First-principles data

When the reaction CH3C(C)C* → CH2C(C)C* + H* on Ni(111) is calculated with optB88-vdW//rev-vdW-DF2 (remark: not checked against measurements), the ΔE of reaction with adsorbates at infinite separation is 0.71 eV.
When the reaction Al (adatom) + Ge (top layer) → Al (top layer) + Ge (adatom) (an adatom's exchange into the top layer) on clean Si(001)-2×1, with its top layer of Ge (2.36 nm² cell) is calculated with RPBE//r²SCAN+rVV10 (remark: not checked against measurements), the reaction energy, E(products) − E(reactants) is 0.02 eV.
When the reaction Ir(MeCp)(chd)* → Ir(cyclo[CH2CHCHCHCHCH])(MeCp)* + H* on Ir(111) (chd: 1,3-cyclohexadiene) is calculated with RPBE//rev-vdW-DF2 (remark: this method puts whole depositions too far uphill), the ΔE of reaction with adsorbates at infinite separation is -1.20 eV.
When *CHCHCCHCHO + *O → *CHCHCCHCO + *OH on Cu(111) is calculated with r²SCAN+rVV10//rev-vdW-DF2 (remark: not checked against measurements), the ΔE of reaction with adsorbates at infinite separation is -0.12 eV.
When the etch step HCl(g) → Cl (on 3 Rh) + H (on 3 Rh) (HCl breaking its H-Cl bond) on bare Rh(111) surface (0.99 nm^2 surface supercell) is calculated with RPBE//r²SCAN+rVV10 (remark: not checked against measurements; its electronic state is in doubt; r2SCAN+rVV10's magnetism here may be an artefact), the reaction energy from the separated reactants to the product is -0.99 eV.
When the reaction Si-H* + BCl3 → Si-Cl* + BHCl2 on H-terminated Si$_{0.5}$Ge$_{0.5}$(100)-(2×1) (one H per dimer atom) (simulation cell cross-section 1.22 nm²) is calculated with rev-vdW-DF2//r²SCAN+rVV10 (remark: not checked against measurements; one random arrangement of the alloy), the adsorbed-product state energy with respect to the isolated reactants is -0.35 eV, the energy of the separated products relative to the separated reactants is -0.24 eV and the product desorption energy is 0.12 eV.
We ran HSE06-D3(BJ)//r²SCAN+rVV10 on the reaction O-H* + Hf(OtBu)4 → O-Hf(OtBu)3* + tBuOH (Hf(OtBu)4 = tetrakis(tert-butoxo)hafnium) on a-Al$_2$O$_3$ with a surface OH coverage of 7.2 per nm² (simulation cell cross-section 2.22 nm²) (remark: not checked against measurements; one patch of a glass that a learned potential made; other bonds change too; the slab has a lower form) and found that its adsorbed-product state energy with respect to the isolated reactants is -2.22 eV, its energy of the separated products relative to the separated reactants is -1.60 eV and its product desorption energy is 0.62 eV.
We ran optB88-vdW//rev-vdW-DF2 on the surface reaction Me-amd(ads) + CH$_3$OH(ads) → HMe-amd(ads) + CH$_3$O(ads) on Ru(10$\bar{1}$1) (HMe-amd: N,N'-dimethylacetamidine, Me-amd: N,N'-dimethylacetamidinate) (remark: not checked against measurements) and found that its ΔE of reaction with adsorbates at infinite separation is -0.46 eV.
We ran rev-vdW-DF2//r²SCAN+rVV10 on the etch step *NH2 + *NH → *N + NH3(g) (NH3 forming from NH2 and a neighbouring NH; once the site has reacted with 3 HF) on bare AlN(10-10) (0.93 nm² cell) (remark: not checked against measurements; the initial surface may have a lower form) and found that its reaction energy to the separated products is 4.52 eV and its energy of reaction to the adsorbed products, desorption energy not included is 2.63 eV.
We ran rev-vdW-DF2//r²SCAN+rVV10 on the etch step (*Ge)2(*GeCl)SiCl → the surface without it + SiCl2(g) (SiCl2 leaving, with its neighbour's Cl; Ge in place of three of the site's Si neighbours) on dimer-reconstructed Si(100)-(2×1) surface with each dimer atom capped by one Cl (1.18 nm^2 surface supercell) (remark: not checked against measurements; for the first to leave a perfect terrace) and found that its energy of reaction to the adsorbed products, desorption energy not included is 2.96 eV.
We ran RPBE//rev-vdW-DF2 on the reaction P2* → 2 P* on Ni-terminated δ-Ni2Si(100) (axes b < a < c) (remark: not checked against measurements; the surface itself rearranges) and found that its ΔE of reaction with adsorbates at infinite separation is -0.84 eV.
When SiH$_2$Cl* dissociation to SiH$_2$* + Cl* over Si-terminated TiSi(210) (lattice constants b < c < a) is calculated with rev-vdW-DF2 (remark: not checked against measurements), the ΔE of reaction with adsorbates at infinite separation is -0.14 eV.
We ran r²SCAN+rVV10//rev-vdW-DF2 on I atom transfer from adsorbed SiFI₃ to the Si-terminated Mo₃Si(110) surface, leaving SiFI₂* (remark: not checked against measurements) and found that its ΔE of reaction with adsorbates at infinite separation is -0.52 eV.
When the reaction MoH2(Cp)* → MoH2* + (Cp)* on Si-terminated hexagonal MoSi2(10-11) is calculated with RPBE//rev-vdW-DF2 (remark: this method puts whole depositions too far uphill; the surface itself rearranges; an adsorbed atom has sunk below the surface), the ΔE of reaction with adsorbates at infinite separation is 2.27 eV.
We ran optB88-vdW//rev-vdW-DF2 on the reaction cyclo[C(C)CCHCHCH]* → CCHCHCHCC* on Al/Sc-terminated Al3Sc(111) (remark: not checked against measurements) and found that its ΔE of reaction with adsorbates at infinite separation is 0.46 eV.
We ran optB88-vdW//rev-vdW-DF2 on the elementary step CH$_2$CH* + * → CH$_2$* + CH* on Si-terminated Mo$_5$Si$_3$(110) (remark: not checked against measurements) and found that its ΔE of reaction with adsorbates at infinite separation is -0.04 eV.
When the reaction Al(acac)Cl2* → Al(acac)Cl* + Cl* on Al-terminated θ-CuAl2(001) (acac: acetylacetonate) is calculated with RPBE//rev-vdW-DF2 (remark: this method puts whole depositions too far uphill; an adsorbate has partly split; the surface itself rearranges), the ΔE of reaction with adsorbates at infinite separation is -0.16 eV.
When the reaction Hf(NMe2)4 → HfC8H24N4(H)* (in which the surface's O-H bond parts, with what it took from the surface in brackets; Hf(NMe2)4 = tetrakis(dimethylamido)hafnium) at a full inhibitor layer of butylphosphonic acid (bound by BuPO3H2 + OH* → PC4H10O3* + H2O; 3.3 per nm²) on a-HfO$_2$ with a surface OH coverage of 6.7 per nm² (simulation cell cross-section 1.19 nm²) is calculated with optB88-vdW//r²SCAN+rVV10 (remark: not checked against measurements; a product has no bond to the surface, and might desorb; one patch of a glass that a learned potential made), the adsorbed-product state energy with respect to the isolated reactants is -0.11 eV.
When the decomposition of chemisorbed or physisorbed CH$_3$CN to surface-bound CH$_2$CN and H on Al/Co-terminated CoAl(110) is calculated with RPBE//rev-vdW-DF2 (remark: not checked against measurements), the ΔE of reaction with adsorbates at infinite separation is 0.47 eV.
We ran optB88-vdW//r²SCAN+rVV10 on the reaction O-H* + Ru(EtCp)2 → O-Ru(EtCp)* + EtCpH (Ru(EtCp)2 = bis(ethylcyclopentadienyl)ruthenium) at a full inhibitor layer of benzoic acid (bound by PhCOOH + OH* → C7H5O2* + H2O; 0.7 per nm²) on methylated amorphous SiO$_2$ with 2.8 Si-CH$_3$/nm² and 1.4 OH/nm² (model of SiOCH) (simulation cell cross-section 1.45 nm²) (remark: not checked against measurements; one patch of a glass that a learned potential made; the slab may have a lower form) and found that its adsorbed-product state energy with respect to the isolated reactants is 0.52 eV.
When the elementary step H* + Ru(CH₃CH(CH₂)CH₃)Cl₃* → CH₃CH(CH₃)CH₃* + RuCl₃* on RuAl(100) (Al termination) is calculated with RPBE//rev-vdW-DF2 (remark: this method puts whole depositions too far uphill; a bond is so stretched that an adsorbate may be little more than its pieces), the ΔE of reaction with adsorbates at infinite separation is -0.24 eV.
When the reaction CH3OH* → CH3O* + H* on Co/Si-terminated CoSi(100) is calculated with optB88-vdW//rev-vdW-DF2 (remark: not checked against measurements), the ΔE of reaction with adsorbates at infinite separation is -0.46 eV.
We ran optB88-vdW//rev-vdW-DF2 on the elementary step AlH(CH$_3$)$_2$* + * → AlH(CH$_3$)* + CH$_3$* on Al-terminated Al$_3$Ti(110) (remark: this method puts whole depositions too far uphill) and found that its ΔE of reaction with adsorbates at infinite separation is 0.02 eV.
When the reaction Ru(dmbd)(CO)3 → Ru(dmbd)(CO)2* + CO (Ru(dmbd)(CO)3 = tricarbonyl(2,3-dimethylbutadiene)ruthenium) on β-Si3N4(0001) with 6.0 OH and 6.0 NH per nm² (1.50 nm² cell) is calculated with rev-vdW-DF2//r²SCAN+rVV10 (remark: not checked against measurements; the slab has a lower form), the adsorbed-product state energy with respect to the isolated reactants is 0.86 eV, the energy of the separated products relative to the separated reactants is 0.98 eV and the product desorption energy is 0.12 eV.
We ran optB88-vdW//rev-vdW-DF2 on *CH$_3$N(CH$_3$)CHCHN(CH$_3$)CH$_3$ + *O → *CH$_3$N(CH$_3$)CHCN(CH$_3$)CH$_3$ + *OH on Co(0001) (remark: not checked against measurements) and found that its ΔE of reaction with adsorbates at infinite separation is 0.00 eV.
We ran HSE06-D3(BJ)//r²SCAN+rVV10 on the ligand transfer F* + AlCl(CH3)2 → CH3* + AlFCl(CH3), which hands CH3 to a top Zr atom (originally bonded to 6 F; already with 2 CH3 in place of as many F) on β-ZrF$_4$(100) surface (1.54 nm^2 surface supercell) (remark: not checked against measurements; the ligand ends on another atom) and found that its net reaction energy including product desorption, relative to the separated reactants is 1.30 eV and its desorption energy (E$_{des}$) of the gas-phase product is 0.73 eV.
When the reaction Mo((CH3)3CN)* → Mo(CH3C(CH2)(CH3)N)* + H* on Mo(110) is calculated with rev-vdW-DF2 (remark: this method puts whole depositions too far uphill; a bond is so stretched that an adsorbate may be little more than its pieces; a ligand is bound by another atom than usual), the ΔE of reaction with adsorbates at infinite separation is -0.19 eV.
We ran r²SCAN+rVV10 on the reaction Hf(NMe2)4 → Hf(NMe2)3* + NMe2* (Hf(NMe2)4 = tetrakis(dimethylamido)hafnium) at a full inhibitor layer of pyridine (bound by pyridine → C5H4N* + H*; 3.8 per nm²) on clean TiSi$_2$(001) with the C54 structure (simulation cell cross-section 1.57 nm²) (remark: not checked against measurements; the inhibitors move aside, over an unknown barrier; the slab has a lower form) and found that its adsorbed-product state energy with respect to the isolated reactants is 0.90 eV.
When the reaction MoO(NH2)Cl3* → MoOCl3* + NH2* on Mo/N-terminated β-Mo2N(001) is calculated with optB88-vdW//rev-vdW-DF2 (remark: this method puts whole depositions too far uphill), the ΔE of reaction with adsorbates at infinite separation is -0.21 eV.
We ran optB88-vdW//rev-vdW-DF2 on *CH$_3$N(CH$_2$)NH$_2$ + *O → *CH$_3$N(CH)NH$_2$ + *OH on W(110) (remark: not checked against measurements) and found that its ΔE of reaction with adsorbates at infinite separation is 0.61 eV.
We ran PBE0-D3(BJ) on r²SCAN+rVV10 geometries on the reaction Si-O + H2 → Si-H + H-O of one molecule with one Si-O bond in organosilicate glass (SiCOH) with 25% of its bridges as Si-CH$_2$-Si (Si$_{32}$C$_{16}$O$_{48}$H$_{32}$ model) (attack on Si bonded to 3 O and 1 C, cleaving one typical 1.62 Å bond to O that bridges 2 Si at 138°) (remark: the same calculation in r2SCAN+rVV10 missed its lab check on reaction energies; the glass is a bond-switching model) and found that its energy of the product minus that of the free molecule plus the empty glass is 1.89 eV.
We ran rev-vdW-DF2 on r²SCAN+rVV10 geometries on the reaction Ge-S + H2O → Ge-OH + H-S of one molecule with one Ge-S bond in GeS$_2$ (amorphous) (site-averaged over 3 representative bonds) (remark: the same calculation in r2SCAN+rVV10 missed its lab check on reaction energies; a learned potential made the glass) and found that its energy of the product minus that of the free molecule plus the empty glass is 0.37 eV.